First-principles data

formula  symmetry  case  method  remark  result
BaAg2GaGe  P4/nmm, no. 129  Vac(Ba)^{×}, 30-atom cell  MS-B86bl  -  electronic density of states near the Fermi level (within about 0.4 eV) 0.536 states/eV per atom
Y6RhZn5  Cmmm, no. 65  -  DFT (PBEsol)  -  electronic density of states near the Fermi level (within about 0.4 eV) 0.692 states/eV per atom; polycrystalline shear modulus in the Voigt-Reuss-Hill approximation 36.14 GPa; Young's modulus (Voigt–Reuss–Hill average) 93.27 GPa; Poisson's ratio from the Hill-averaged bulk and shear moduli 0.290; aggregate compressional wave velocity V_P 4.424 km s⁻¹; polycrystalline transverse sound velocity 2.404 km s⁻¹
Rh3Pt12Cu  P4/mmm, no. 123  -  TM  -  electronic density of states near the Fermi level (within about 0.4 eV) 1.413 states/eV per atom
Sc4Ru3Pd  P4/mmm, no. 123  Pt(Pd), 1 in 4  hybrid DFT (HSE06)  -  electronic density of states near the Fermi level (within about 0.4 eV) 0.393 states/eV per atom
FeB-type titanium monosilicide  -  Pt(Si), 1 in 16  r2SCAN+SOC  -  electronic density of states near the Fermi level (within about 0.4 eV) 0.481 states/eV per atom
Mg2ScZn  P4mm, no. 99  Al(Zn), 1 in 8  DFT-LDA  -  electronic density of states near the Fermi level (within about 0.4 eV) 0.668 states/eV per atom
ZrTi2Ni9  C2/m  Mg substituting for Ti, 1 in 6  SG4  -  electronic density of states near the Fermi level (within about 0.4 eV) 0.746 states/eV per atom
MgYScPd3  I4/mmm  -  hybrid DFT (HSE06)  -  electronic density of states near the Fermi level (within about 0.4 eV) 0.408 states/eV per atom; polycrystalline shear modulus in the Voigt-Reuss-Hill approximation 34.26 GPa; Young's modulus (Voigt–Reuss–Hill average) 92.08 GPa; Poisson's ratio from the Hill-averaged bulk and shear moduli 0.344; aggregate compressional wave velocity V_P 4.505 km s⁻¹; polycrystalline transverse sound velocity 2.196 km s⁻¹
PtAuAg2  Pmm2, no. 25  Ni(Ag) (next to 6 Ag, 4 Au and 2 Pt), 1 in 16  DFT (PBEsol)  -  electronic density of states near the Fermi level (within about 0.4 eV) 0.504 states/eV per atom
Nb6NiAu  Pm-3, no. 200  Vac(Au)^{×}, 32-atom cell  DFT (r2SCAN)  -  electronic density of states near the Fermi level (within about 0.4 eV) 1.107 states/eV per atom
TiNb2WAl12  Cmm2, no. 35  C(i)^{×}, 48-atom cell  hybrid DFT (HSE06)  -  electronic density of states near the Fermi level (within about 0.4 eV) 0.143 states/eV per atom
In13Bi3  Amm2, no. 38  Vac(Bi)^{×} (next to 2 Bi and 10 In), 32-atom cell  DFT (PBEsol)  -  electronic density of states near the Fermi level (within about 0.4 eV) 0.470 states/eV per atom
Zr5NiSb3  P63/mcm, no. 193  Ta(Zr) (8-fold site), 1 in 20  hybrid DFT (HSE06)  -  electronic density of states near the Fermi level (within about 0.4 eV) 0.483 states/eV per atom
CdI2-type hafnium ditelluride  -  La(Hf), 1 in 9  rev-vdW-DF2  -  electronic density of states near the Fermi level (within about 0.4 eV) 0.258 states/eV per atom
YZn2Ga2  I4/mmm  La substituting for Y, 11.1% La  optB88-vdW  doubtful: differences from other cells or methods may come from unequal k-meshes, smearings or other settings  electronic density of states near the Fermi level (within about 0.4 eV) 0.279 states/eV per atom
Sc7As2Te2  Imm2  neutral Te interstitial, 33-atom cell  hybrid DFT (HSE06)  doubtful: the average over energy may be far from the value at the Fermi level itself, and can even change the other way  electronic density of states near the Fermi level (within about 0.4 eV) 0.504 states/eV per atom